{"formula": "W(110) (bare) against a-Si3N4 terminated by NH2 at 4.3 per nm² and NH at 4.3 per nm²", "case": "initial uptake of tetrakis(dimethylamido)hafnium after the inhibitor benzotriazole (100 Pa; a layer with a one-molecule gap in each cell wherever it stays), precursor gas at 10 Pa", "xc": "transition-state theory on optB88-vdW//r2SCAN+rVV10 (no better than guessing on published processes)", "remark": "r2SCAN+rVV10 missed its lab check on sticking probabilities; first steps on ideal surfaces, not a film's selectivity; one patch of a glass that a learned potential made; the limits are for a further step that takes 1 s or no time; the slab has a lower form; this approach missed its lab check on selectivity; uptake on Si3N4 may be too low; uptake on W(110) may be too high", "lower limit of log10 of the uptake rate on W(110) over that on Si3N4 (150 °C)": 0.0, "upper limit of log10 of the uptake rate on W(110) over that on Si3N4 (150 °C)": 15.5}